First-principles data

RPBE at r²SCAN's lattice run on beta-Si3N4, carbon-vacancy pair (C_Si–V_N), q = +1, point group Cs finished: mean distance from C to 3 N neighbours (for the defect's C) = 1.395 Å